DFT results

[HSE06] Sc8AlInBi2N4 (Imm2), (001)-plane biaxial strain: +1%: theoretical bandgap energy = 0.00 eV